Relaxed structures from a DFT study of interstitial O near the interface of HfO2/SiO2 on Si(110)

They can include metastable forms and reference structures, such as a clean host or a free molecule. Learned potentials proposed many of the starting structures, and made any amorphous part.

A periodic cell (H4Hf34O131Si122), relaxed in r2SCAN:
291
Lattice="10.8885 0 0 0 11.549 0 -0.6497 0.8591 35.8661" pbc="T T T"
Si 2.416 5.844 0.181
Si 8.05 6.006 0.219
Si 6.726 7.975 0.243
Si 6.78 3.964 0.311
Si 1.208 7.915 0.304
Si 2.538 9.895 0.268
Si 7.92 10.034 0.349
Si 6.513 0.375 0.521
Si 2.593 2.141 0.47
Si 8.116 2.05 0.515
Si 1.109 3.944 0.54
Si 1.222 0.245 0.567
Si 3.942 5.964 2.082
Si 9.342 5.986 2.242
Si 5.322 7.909 2.172
Si 3.906 9.806 2.219
Si 5.379 4.075 2.253
Si 10.738 7.918 2.267
Si 9.333 9.85 2.278
Si 5.195 0.213 2.399
Si 10.745 0.186 2.443
Si 9.424 2.114 2.429
Si 3.949 2.19 2.368
Si 10.695 4.061 2.443
Si 2.601 5.991 4.112
Si 6.646 0.19 4.247
Si 6.666 4.082 4.22
Si 8.019 6.003 4.191
Si 1.197 7.896 4.199
Si 6.623 7.896 4.157
Si 2.575 9.801 4.189
Si 7.999 9.81 4.218
Si 1.252 0.194 4.285
Si 7.983 2.128 4.27
Si 2.553 2.166 4.258
Si 1.213 4.095 4.301
Si 5.29 4.072 6.131
Si 3.917 5.986 6.096
Si 9.367 5.995 6.129
Si 5.284 7.898 6.094
Si 10.75 7.9 6.146
Si 3.937 9.82 6.125
Si 9.368 9.817 6.147
Si 5.283 0.205 6.152
Si 10.732 0.2 6.152
Si 3.939 2.144 6.153
Si 9.375 2.136 6.182
Si 10.731 4.075 6.217
Si 1.231 0.201 8.028
Si 7.995 5.993 8.038
Si 6.614 7.898 8.028
Si 6.636 0.211 8.073
Si 2.58 2.139 8.074
Si 8.006 2.138 8.109
Si 1.215 4.058 8.141
Si 6.643 4.06 8.06
Si 2.584 5.972 8.071
Si 1.233 7.91 8.065
Si 2.59 9.829 8.069
Si 7.982 9.817 8.068
Si 9.416 6.005 9.909
Si 10.701 11.737 9.87
Si 3.898 2.146 10.027
Si 9.408 2.131 10.02
Si 5.316 4.036 10.009
Si 3.922 5.939 10.036
Si -0.135 7.927 9.974
Si 5.253 7.894 9.954
Si 3.916 9.835 10.039
Si 9.353 9.825 9.984
Si 5.275 11.761 9.992
Si -0.159 4.081 10.073
Si 6.858 4.028 11.817
Si 8.094 6.004 11.807
Si 6.705 7.884 11.785
Si 1.124 11.741 11.756
Si 2.367 2.178 11.852
Si 1.247 7.878 11.883
Si 6.673 11.779 11.875
Si 8.117 2.065 11.992
Si 2.549 5.95 11.993
Si 8.037 9.83 11.953
Si 2.526 9.854 11.98
Si 1.03 4.08 12.132
Si 5.37 4.104 13.54
Si 5.151 0.45 13.626
Si 3.826 2.35 13.604
Si 5.384 8.012 13.684
Si -0.124 11.717 13.712
Si 4.068 6.014 13.81
Si 9.287 6.006 13.815
Si -0.066 7.791 13.797
Si 4.103 9.932 13.761
Si 9.497 9.694 13.854
Si 9.23 1.904 14.126
Si 10.448 4 14.163
O 1.247 11.852 14.678
H 5.851 0.731 14.882
H 8.29 6.225 14.902
O 6.369 8.331 14.96
O 3.274 2.789 15.133
O 5.625 3.955 15.211
O 0.852 7.812 15.198
O 3.5 5.484 15.301
O 8.765 9.339 15.299
O 8.241 1.484 15.407
O 3.865 9.712 15.39
O 0.262 4.238 15.666
Si 4.097 4.037 15.853
Si 7.278 9.232 15.939
O 6.842 10.791 16.104
Si 1.254 11.541 16.254
O 0.429 10.157 16.407
Si 7.61 0.586 16.629
Si 0.928 8.626 16.585
Si 3.449 9.92 16.916
O 2.698 11.36 16.947
O 0.498 1.162 17.008
Si -0.129 4.509 17.202
O 2.422 8.687 17.211
O 4.039 3.925 17.442
O 9.404 5.397 17.351
O 7.187 8.498 17.36
O 6.524 1.413 17.529
O 8.784 11.648 17.64
O -0.049 8.014 17.69
O 10.408 3.175 18.041
O 1.063 5.259 18.008
O 4.536 9.934 18.116
Si 0.47 1.935 18.404
O 7.046 5.89 18.64
Si 8.637 5.764 18.705
O 1.93 2.319 19.011
Si 6.506 1.802 19.113
O 8.977 7.338 19.167
Hf 6.844 7.943 19.189
Si 10.478 8.005 19.244
O 7.303 3.167 19.341
Hf 3.646 3.718 19.358
Hf 9.117 11.133 19.498
O -0.115 1.015 19.641
Si 1.248 5.547 19.615
O 4.765 7.906 19.667
Si 4.225 9.486 19.668
O 4.997 2.058 19.754
O 2.833 5.583 19.856
O 7.714 9.623 19.895
O 7.254 0.613 19.977
O 0.58 6.985 20.006
O 10.381 9.448 19.971
O 8.993 4.992 20.085
O 2.729 9.809 20.132
O 0.574 4.364 20.483
O 5.019 4.787 20.502
Hf 6.993 4.555 20.723
O 5.232 10.117 20.763
O 6.695 6.729 21.017
Hf 1.608 1.468 21.074
O 2.993 2.961 21.147
Hf 4.483 6.642 21.424
O 9.037 11.297 21.533
Hf 6.913 10.772 21.62
O 3.173 12.032 21.793
Hf 10.089 4.67 21.923
Hf 4.584 2.105 21.993
O 3.08 7.966 22.015
O 0.721 11.204 21.989
O 6.383 3.06 22.053
O 9.539 7.449 22.09
Hf 2.486 10 22.147
Hf 9.994 9.438 22.235
O 8.064 5.028 22.527
O 7.8 9.222 22.62
O 5.643 12.003 22.633
O 9.443 2.885 22.681
O 1.013 2.165 22.829
O 3.398 5.575 22.803
Hf 7.726 7.132 22.812
O 0.942 8.786 22.95
O 0.516 5.551 22.992
O 5.597 7.413 23.114
Hf 10.131 0.888 23.22
Hf 1.778 6.981 23.453
O 3.746 2.885 23.734
Hf 7.573 2.916 23.739
O 3.773 10.013 23.773
O 8.212 0.976 23.851
O 9.798 10.509 23.891
O 5.969 4.687 24.44
Hf 4.003 4.834 24.544
Hf 4.869 8.486 24.648
O 6.273 10.12 24.624
Hf 4.965 11.675 24.587
Hf 1.904 2.294 24.749
O 8.323 6.716 24.745
O 6.036 1.878 24.781
O 3.319 7.121 24.842
O 0.164 1.163 25.008
O 3.12 0.748 25.267
O 2.075 4.274 25.28
O 0.688 6.806 25.351
Hf 8.257 10.529 25.38
O 7.952 3.516 25.64
Hf 7.138 5.447 26.009
O 5.851 7.083 26.018
O 9.69 9.198 25.951
Hf 9.792 7.327 26.1
O 8.815 12.04 26.462
O 4.519 9.238 26.645
Hf 6.443 2.338 26.726
O 3.883 5.427 26.66
O 5.296 11.802 26.651
Hf 1.751 5.702 26.812
O 1.593 2.036 26.877
O 7.365 9.781 27.04
Hf -0.15 12.072 27.031
O 4.378 2.559 27.156
O 8.574 6.132 27.33
Hf 3.248 0.779 27.413
O 6.212 4.273 27.38
O 1.692 10.846 27.431
Hf 4.459 7.343 27.503
O 0.141 4.671 27.561
O 2.448 7.539 27.663
O -0.118 7.41 27.946
Hf 5.771 10.2 27.957
Hf 1.073 9.048 28.31
Hf 4.39 4.161 28.407
O 10.256 10.437 28.373
O -0.463 1.772 28.452
O 2.453 4.549 28.474
O 6.731 1.758 28.564
Hf 1.033 3.035 28.673
Hf 9.777 5.653 28.961
O 4.929 6.03 29.033
O 5.378 8.494 29.001
O 4.295 11.435 29.02
O 2.617 1.821 29.254
O 7.869 11.278 29.514
O 8.268 4.616 29.745
Si 9.349 10.612 29.713
Si 7.244 1.173 29.961
O 0.189 4.288 30.131
O 2.294 8.956 30.149
O 8.989 9.149 30.213
O 4.662 3.271 30.305
O 0.811 9.156 30.276
Hf 4.077 1.134 30.591
O 8.335 2.153 30.615
O 9.859 6.766 30.599
Hf 5.473 7.138 30.649
O 10.186 11.5 30.764
O 6.001 0.912 30.953
Si 8.176 3.706 31.071
O 7.329 7.327 31.097
Si 8.846 7.87 31.166
O 0.406 2.237 31.643
O 4.271 8.334 31.634
Si 0.054 3.831 31.698
Si 5.189 3.999 31.706
O 4.838 5.547 31.71
Si 2.688 8.391 31.702
O 6.787 3.844 31.875
O 1.969 6.969 31.93
Si -0.316 0.821 32.048
O 9.395 4.038 32.114
O 3.225 11.768 32.104
O 1.114 4.607 32.647
O 9.1 8.382 32.682
O 4.413 3.059 32.805
O 2.164 9.414 32.804
O 9.236 1.085 32.915
O 0.745 11.565 32.949
Si 2.24 11.002 33.128
Si 1.337 6.137 33.168
O -0.127 6.634 33.602
Si 9.64 7.703 34.026
Si 4.356 3.038 34.436
Si 8.999 1.143 34.501
O 2.296 6.348 34.482
O 2.675 11.07 34.697
O 8.455 6.926 34.815
O 8.195 2.485 34.942
O 2.813 3.056 34.922
O 5.123 4.393 34.923
H 5.163 8.827 34.925
O 8.236 11.324 34.938
O 5.045 1.676 34.998
O -0.577 8.841 34.961
O -0.426 1.252 35.149
H -0.479 4.644 35.257

A periodic cell (H4Hf34O131Si122, charge -1, net moment 1 μB), relaxed in r2SCAN:
291
Lattice="10.8885 0 0 0 11.549 0 -0.6497 0.8591 35.8661" pbc="T T T"
Si 2.393 5.921 0.146
Si 7.969 10.087 0.139
Si 6.738 8.017 0.204
Si 6.817 3.958 0.316
Si 8.039 6.03 0.277
Si 1.159 7.987 0.336
Si 2.641 9.858 0.285
Si 6.55 0.414 0.441
Si 8.222 2.041 0.389
Si 2.546 2.172 0.463
Si 1.092 4.006 0.511
Si 1.285 0.195 0.573
Si 3.959 5.993 2.044
Si 5.39 4.072 2.245
Si 5.365 7.927 2.157
Si 9.351 9.908 2.169
Si 9.344 6.018 2.282
Si 10.735 7.953 2.3
Si 3.951 9.822 2.252
Si 5.253 0.233 2.358
Si 9.465 2.114 2.371
Si 3.943 2.191 2.351
Si 10.706 4.084 2.432
Si 10.822 0.191 2.464
Si 2.63 6.005 4.087
Si 6.653 7.92 4.143
Si 8.032 9.837 4.142
Si 6.667 0.214 4.227
Si 8.022 2.136 4.226
Si 6.677 4.087 4.214
Si 8.029 6.008 4.216
Si 1.22 7.918 4.207
Si 2.609 9.815 4.207
Si 1.278 0.208 4.325
Si 2.581 2.171 4.261
Si 1.238 4.11 4.282
Si 5.311 0.214 6.143
Si 5.315 4.075 6.13
Si 3.939 5.997 6.079
Si 9.388 6.003 6.138
Si 5.313 7.906 6.081
Si 10.77 7.91 6.145
Si 3.962 9.833 6.138
Si 9.38 9.829 6.106
Si 10.748 0.205 6.167
Si 9.394 2.149 6.16
Si 3.958 2.154 6.158
Si 10.759 4.08 6.204
Si 1.243 0.206 8.041
Si 8.02 5.991 8.045
Si 6.634 7.901 8.019
Si 8.003 9.816 8.042
Si 6.657 0.216 8.068
Si 2.596 2.138 8.075
Si 8.03 2.14 8.095
Si 1.232 4.065 8.137
Si 6.66 4.065 8.062
Si 2.605 5.976 8.058
Si 1.248 7.918 8.063
Si 2.609 9.832 8.075
Si 9.434 6.006 9.917
Si 5.271 7.89 9.945
Si -0.175 11.728 9.876
Si 3.911 2.143 10.028
Si 9.419 2.132 10.018
Si 5.331 4.032 10.009
Si 3.934 5.941 10.029
Si -0.113 7.924 9.976
Si 3.93 9.835 10.042
Si 9.362 9.822 9.974
Si 5.295 11.757 9.989
Si -0.136 4.074 10.075
Si 2.376 2.163 11.845
Si 6.871 4.026 11.814
Si 8.109 5.998 11.809
Si 6.716 7.882 11.776
Si 1.129 11.728 11.763
Si 1.258 7.873 11.889
Si 6.684 11.774 11.878
Si 8.134 2.055 11.994
Si 2.562 5.937 11.99
Si 2.546 9.842 11.985
Si 8.055 9.82 11.953
Si 1.038 4.072 12.141
Si 5.382 4.088 13.535
Si 5.166 0.436 13.635
Si 3.832 2.34 13.597
Si 5.407 7.994 13.684
Si -0.108 11.698 13.723
Si 4.074 6.006 13.811
Si 9.291 5.992 13.818
Si -0.055 7.77 13.806
Si 4.115 9.918 13.775
Si 9.503 9.675 13.871
Si 9.237 1.882 14.136
Si 10.45 3.982 14.174
O 1.269 11.832 14.666
H 5.845 0.753 14.894
H 8.292 6.207 14.902
O 6.4 8.315 14.936
O 3.282 2.782 15.111
O 5.629 3.946 15.195
O 0.859 7.781 15.193
O 3.508 5.463 15.284
O 8.777 9.293 15.3
O 8.245 1.454 15.39
O 3.883 9.659 15.385
O 0.254 4.228 15.66
Si 4.104 4.019 15.865
Si 7.289 9.2 15.966
O 6.864 10.77 16.065
Si 1.273 11.514 16.251
O 0.447 10.128 16.369
Si 7.636 0.549 16.64
Si 0.927 8.595 16.592
Si 3.462 9.874 16.922
O 2.724 11.321 16.918
O 0.526 1.145 16.985
Si -0.151 4.484 17.211
O 2.426 8.647 17.193
O 9.374 5.357 17.334
O 4.048 3.894 17.435
O 7.173 8.459 17.361
O 6.552 1.387 17.515
O 8.824 11.6 17.608
O -0.056 7.995 17.682
O 10.4 3.129 18.01
O 1.038 5.244 17.988
O 4.549 9.878 18.104
Si 0.487 1.911 18.398
O 7.031 5.886 18.613
Si 8.617 5.741 18.7
O 1.942 2.303 18.983
Si 6.529 1.781 19.113
O 8.981 7.309 19.154
Hf 6.835 7.912 19.238
O 7.306 3.159 19.317
Si 10.478 7.972 19.251
Hf 3.67 3.682 19.387
Hf 9.145 11.092 19.5
O -0.092 0.971 19.611
Si 1.241 5.5 19.608
O 5.021 2.017 19.738
O 4.755 7.84 19.651
Si 4.237 9.421 19.667
O 2.823 5.519 19.825
O 7.749 9.603 19.839
O 7.293 0.59 19.947
O 0.587 6.948 19.989
O 10.401 9.414 19.965
O 8.981 4.971 20.073
O 2.752 9.778 20.123
O 0.547 4.323 20.456
O 5.028 4.77 20.5
Hf 6.995 4.526 20.738
O 5.292 10.041 20.712
O 6.728 6.708 21.018
Hf 1.62 1.398 21.077
O 3.018 2.9 21.13
Hf 4.503 6.613 21.49
O 9.052 11.259 21.52
Hf 6.948 10.725 21.602
O 3.195 11.98 21.787
Hf 10.096 4.688 21.928
Hf 4.603 2.058 22.026
O 6.397 3.033 22.049
O 3.09 7.93 22.007
O 0.732 11.142 21.975
O 9.566 7.392 22.141
Hf 2.508 9.956 22.16
Hf 10.012 9.411 22.288
O 8.052 5.01 22.534
O 7.792 9.156 22.55
O 5.681 11.937 22.601
O 9.475 2.926 22.704
O 1.007 2.11 22.783
O 3.431 5.537 22.826
Hf 7.749 7.085 22.88
O 0.572 5.509 22.965
O 0.966 8.766 22.973
O 5.624 7.363 23.125
Hf 10.108 0.877 23.24
Hf 1.777 6.955 23.501
O 3.762 2.859 23.7
O 3.849 9.952 23.723
O 8.232 1.047 23.837
Hf 7.586 2.963 23.769
O 9.734 10.478 23.906
O 5.954 4.662 24.478
Hf 3.992 4.752 24.582
Hf 5.047 11.614 24.571
O 6.07 1.839 24.732
Hf 1.912 2.216 24.729
Hf 4.885 8.435 24.672
O 6.34 10.039 24.703
O 8.322 6.65 24.81
O 3.341 7.077 24.855
O 0.165 1.122 24.98
O 3.173 0.664 25.116
O 1.999 4.222 25.195
O 0.688 6.844 25.317
Hf 8.306 10.447 25.596
O 7.91 3.539 25.699
O 9.663 9.081 26.006
Hf 7.063 5.457 26.136
O 5.765 7.048 26.058
Hf 9.791 7.179 26.238
O 8.964 12.013 26.511
O 4.394 9.194 26.602
O 5.273 11.793 26.635
Hf 6.375 2.387 26.697
O 3.78 5.335 26.68
O 1.642 1.935 26.758
O 4.342 2.648 26.792
Hf 1.626 5.561 26.752
Hf -0.017 12.166 27.087
Hf 3.28 0.791 27.274
O 7.331 9.889 27.256
O 1.697 10.867 27.312
O -0.224 5.333 27.351
O 6.105 4.278 27.466
O 8.316 6.325 27.465
Hf 4.27 7.24 27.48
O 2.253 7.463 27.603
Hf 5.578 10.132 27.94
O -0.414 7.741 28.194
Hf 1.033 9.104 28.273
Hf 4.147 4.004 28.367
O 2.133 4.378 28.422
O 6.691 1.76 28.513
O -0.223 1.896 28.576
O -0.484 10.582 28.558
O 3.104 2.095 28.906
O 5.244 8.395 28.912
O 4.167 11.33 28.993
Hf 9.614 5.942 29.072
O 4.589 5.967 29.076
Hf 1.183 2.795 29.486
O 8.189 11.63 29.675
O 8.045 4.926 29.834
Si 9.528 10.791 29.925
Si 7.233 1.336 29.972
O 0.06 4.63 30.121
O 1.74 9.084 30.064
O 4.567 3.369 30.368
O 8.956 9.383 30.412
Hf 3.973 1.06 30.572
Hf 5.229 7.19 30.622
O 8.159 2.46 30.668
O 1.786 1.221 30.775
O 9.638 6.96 30.806
O 5.953 0.965 30.869
O -0.365 11.436 31.007
Si 7.973 3.991 31.131
O 7.067 7.631 31.131
Si 8.608 8.09 31.282
O 3.979 8.483 31.38
O 0.24 2.692 31.501
Si 2.388 8.63 31.476
Si 5.023 4.138 31.732
Si -0.175 4.247 31.699
O 4.598 5.671 31.799
Si 0.321 1.047 31.918
O 1.783 7.174 31.881
O 6.618 4.092 31.997
O 9.19 4.379 32.176
O 3.719 11.603 32.302
O 0.938 4.863 32.703
O 1.972 9.628 32.682
O 4.298 3.169 32.846
O 9.739 1.26 32.887
O 8.823 8.523 32.852
Si 1.267 6.384 33.158
Si 2.504 11.081 33.188
O 1.24 12.096 33.194
O -0.14 6.923 33.71
Si 9.534 7.871 34.108
Si 9.13 1.142 34.326
Si 4.315 3.119 34.441
O 2.281 6.511 34.456
O 8.128 11.404 34.644
O 8.342 2.507 34.849
O 2.892 10.863 34.789
O 8.482 6.942 34.932
H 5.151 8.783 34.913
O 4.995 1.751 35.008
O 2.785 3.157 34.961
O 5.111 4.445 34.973
O 10.171 9.006 35.097
H -0.507 4.696 35.242
O -0.568 0.94 35.386

A periodic cell (H4Hf34O131Si122), relaxed in r2SCAN:
291
Lattice="10.8885 0 0 0 11.549 0 -0.6497 0.8591 35.8661" pbc="T T T"
Si 2.402 5.854 0.175
Si 6.713 7.968 0.249
Si 2.555 9.855 0.247
Si 6.762 3.959 0.333
Si 8.025 5.994 0.265
Si 1.178 7.909 0.314
Si 7.904 10.032 0.32
Si 6.496 0.373 0.505
Si 8.102 2.044 0.5
Si 2.587 2.134 0.453
Si 1.107 3.939 0.526
Si 1.24 0.22 0.553
Si 3.928 5.962 2.08
Si 5.31 7.905 2.177
Si 3.89 9.797 2.224
Si 5.357 4.066 2.263
Si 9.337 5.975 2.264
Si 10.723 7.913 2.277
Si 9.329 9.851 2.256
Si 5.184 0.204 2.389
Si 10.772 0.165 2.445
Si 9.438 2.092 2.404
Si 3.933 2.178 2.362
Si 10.695 4.05 2.434
Si 2.592 5.984 4.111
Si 6.641 0.183 4.235
Si 7.989 2.115 4.249
Si 6.663 4.068 4.219
Si 8.011 5.992 4.204
Si 1.189 7.89 4.205
Si 6.62 7.89 4.157
Si 2.57 9.792 4.199
Si 7.997 9.806 4.203
Si 1.249 0.183 4.303
Si 2.546 2.155 4.259
Si 1.207 4.085 4.297
Si 5.282 0.197 6.146
Si 5.289 4.061 6.131
Si 3.916 5.977 6.092
Si 9.362 5.986 6.137
Si 5.283 7.89 6.095
Si 3.937 9.811 6.129
Si 9.361 9.809 6.14
Si 10.725 0.191 6.16
Si 3.936 2.135 6.151
Si 9.369 2.128 6.174
Si 10.726 4.066 6.215
Si 10.743 7.893 6.15
Si 1.228 0.193 8.033
Si 7.992 5.984 8.045
Si 6.611 7.889 8.03
Si 6.633 0.203 8.068
Si 2.577 2.13 8.072
Si 8.003 2.13 8.105
Si 1.212 4.05 8.138
Si 6.64 4.052 8.061
Si 2.582 5.964 8.067
Si 1.23 7.903 8.066
Si 2.588 9.822 8.072
Si 7.978 9.808 8.064
Si 9.415 5.999 9.914
Si 10.699 11.728 9.873
Si 3.896 2.137 10.024
Si 9.406 2.123 10.018
Si 5.313 4.028 10.009
Si 3.919 5.932 10.034
Si -0.135 7.92 9.977
Si 5.251 7.886 9.956
Si 3.914 9.827 10.041
Si 9.351 9.816 9.981
Si 5.274 11.753 9.989
Si -0.161 4.074 10.071
Si 2.364 2.17 11.849
Si 6.858 4.021 11.816
Si 8.092 5.998 11.81
Si 6.702 7.878 11.788
Si 1.123 11.731 11.759
Si 1.247 7.872 11.889
Si 6.675 11.772 11.869
Si 8.118 2.058 11.992
Si 2.546 5.942 11.989
Si 2.528 9.848 11.986
Si 8.037 9.821 11.951
Si 1.028 4.072 12.13
Si 5.368 4.1 13.535
Si 5.156 0.449 13.621
Si 3.824 2.344 13.598
Si 5.382 8.005 13.688
Si -0.123 11.707 13.714
Si 4.065 6.009 13.804
Si 9.285 5.997 13.817
Si -0.065 7.78 13.804
Si 4.108 9.931 13.767
Si 9.497 9.683 13.854
Si 9.232 1.894 14.129
Si 10.449 3.992 14.162
O 1.247 11.839 14.683
H 5.861 0.742 14.872
H 8.29 6.214 14.906
O 6.365 8.312 14.971
O 3.271 2.782 15.127
O 5.621 3.951 15.207
O 0.846 7.797 15.21
O 3.493 5.478 15.293
O 8.761 9.328 15.298
O 8.249 1.472 15.415
O 3.875 9.726 15.398
O 0.266 4.233 15.665
Si 4.091 4.032 15.844
Si 7.276 9.223 15.939
O 6.838 10.783 16.093
Si 1.247 11.53 16.258
O 0.427 10.143 16.411
Si 7.609 0.57 16.628
Si 0.933 8.616 16.594
Si 3.451 9.923 16.923
O 0.478 1.148 17.006
O 2.687 11.357 16.96
Si -0.132 4.506 17.199
O 2.431 8.682 17.209
O 9.406 5.401 17.343
O 4.031 3.924 17.434
O 7.189 8.505 17.368
O 6.523 1.397 17.53
O 8.772 11.621 17.649
O -0.032 8.01 17.713
O 10.396 3.171 18.033
O 1.058 5.25 18.014
O 4.538 9.941 18.126
Si 0.454 1.928 18.397
O 7.046 5.886 18.635
Si 8.638 5.766 18.697
O 1.916 2.313 18.999
Si 6.505 1.792 19.111
O 8.975 7.338 19.166
Hf 6.844 7.939 19.194
O 7.305 3.155 19.334
Hf 3.635 3.721 19.346
Si 10.478 8 19.263
Hf 9.109 11.117 19.509
O -0.13 1.012 19.639
Si 1.238 5.537 19.622
O 4.991 2.056 19.739
O 4.765 7.907 19.672
Si 4.228 9.488 19.676
O 2.824 5.583 19.859
O 7.705 9.611 19.929
O 7.246 0.606 19.987
O 0.566 6.968 20.026
O 10.376 9.442 19.992
O 8.995 4.988 20.074
O 2.724 9.791 20.129
O 0.57 4.346 20.484
O 5.014 4.786 20.484
Hf 6.989 4.552 20.705
O 5.227 10.118 20.779
O 6.696 6.724 21.011
Hf 1.595 1.471 21.06
O 2.979 2.964 21.133
Hf 4.476 6.635 21.418
O 9.032 11.284 21.545
Hf 6.908 10.774 21.646
O 3.158 12.027 21.756
Hf 10.08 4.667 21.917
Hf 4.575 2.098 21.957
O 6.369 3.06 22.039
O 3.082 7.963 22.035
O 0.706 11.203 21.994
O 9.523 7.46 22.094
Hf 2.466 10 22.136
Hf 9.983 9.447 22.275
O 8.053 5.02 22.504
O 5.624 12.016 22.633
O 9.433 2.886 22.671
O 7.799 9.234 22.68
O 1.011 2.158 22.822
O 3.398 5.562 22.802
Hf 7.719 7.118 22.815
O 0.508 5.55 22.987
O 0.933 8.777 22.955
O 5.597 7.404 23.096
Hf 10.116 0.898 23.212
Hf 1.769 6.976 23.463
O 3.754 2.849 23.722
Hf 7.556 2.918 23.727
O 3.754 10.044 23.747
O 8.179 0.964 23.802
O 9.817 10.539 23.939
O 5.974 4.651 24.43
Hf 4.01 4.793 24.524
Hf 4.83 8.501 24.596
O 6.235 10.146 24.619
Hf 4.925 11.715 24.58
Hf 1.873 2.283 24.748
O 8.336 6.609 24.718
O 6.062 1.874 24.813
O 3.32 7.116 24.844
O 0.092 1.27 25.012
O 3.098 0.772 25.295
O 2.08 4.249 25.268
O 0.686 6.786 25.359
Hf 8.181 10.54 25.358
O 7.977 3.506 25.629
O 9.463 9.093 25.901
Hf 7.116 5.432 26.008
O 5.868 7.089 25.976
Hf 9.76 7.252 26.084
O 8.761 12.1 26.435
O 3.917 5.399 26.631
O 4.498 9.227 26.562
O 1.176 10.393 26.579
O 5.259 11.835 26.632
Hf 6.553 2.321 26.748
Hf 1.757 5.648 26.8
O 1.589 2.007 26.908
Hf -0.244 12.1 26.995
O 4.468 2.622 27.144
O 7.334 9.953 27.103
O 8.555 6.093 27.321
Hf 3.355 0.947 27.444
O 6.291 4.248 27.432
Hf 4.443 7.342 27.43
O 0.144 4.655 27.569
O 2.424 7.497 27.611
O 2.141 10.736 27.666
Hf 5.661 10.225 27.911
O -0.191 7.383 27.971
Hf 1.049 8.967 28.241
Hf 4.433 4.199 28.427
O -0.462 1.78 28.48
O 2.476 4.537 28.455
O -0.48 10.521 28.472
O 6.829 1.62 28.555
Hf 1.031 3.036 28.709
O 5.309 8.513 28.916
Hf 9.751 5.655 28.98
O 4.921 6.075 29.008
O 4.356 11.524 29.047
O 2.688 1.907 29.284
O 8.092 11.309 29.749
O 8.229 4.637 29.763
Si 9.567 10.671 29.862
Si 7.336 1.166 30.011
O 0.194 4.349 30.133
O 1.699 8.93 30.065
O 4.75 3.33 30.314
O 9.318 9.175 30.322
Hf 4.147 1.194 30.643
O 9.735 6.733 30.642
Hf 5.364 7.253 30.615
O 8.361 2.217 30.659
O -0.385 11.486 30.889
O 6.062 0.939 30.977
O 7.234 7.621 30.979
Si 8.183 3.761 31.113
Si 8.805 7.924 31.182
O 3.991 8.423 31.356
Si 2.391 8.498 31.469
O 0.458 2.327 31.636
Si 0.073 3.91 31.708
Si 5.223 4.077 31.726
O 4.864 5.625 31.706
O 6.813 3.917 31.949
O 1.826 7.04 31.903
Si -0.177 0.909 32.144
O 9.417 4.1 32.134
O 3.32 11.785 32.141
O 1.988 9.525 32.646
O 1.134 4.664 32.663
O 8.992 8.336 32.738
O 4.42 3.111 32.791
O 9.311 1.111 32.922
Si 2.304 11.026 33.146
Si 1.311 6.205 33.171
O 0.899 11.82 33.152
O -0.162 6.635 33.649
Si 9.59 7.684 34.068
Si 4.352 3.058 34.426
Si 8.965 1.152 34.492
O 2.29 6.415 34.469
O 2.78 10.915 34.706
O 8.136 2.492 34.897
O 2.808 3.067 34.906
O 5.115 4.409 34.929
O 8.435 6.883 34.87
H 5.154 8.797 34.929
O 8.18 11.328 34.879
O 5.034 1.689 34.98
O -0.628 8.84 34.986
O -0.52 1.263 35.244
H -0.489 4.628 35.253
